TcHg7GeAs6P6 (R3); r²SCAN+rVV10; density: 7.45 g/cm³; energy above competing phases: 287 meV/atom; cohesive energy: 2.49 eV/atom; states at Fermi level: 0.18 per eV per atom
TiTaN₃ (No. 63); PBEsol; density: 8.74 g/cm³; energy above competing phases: 84 meV/atom; states at Fermi level: 0.10 per eV per atom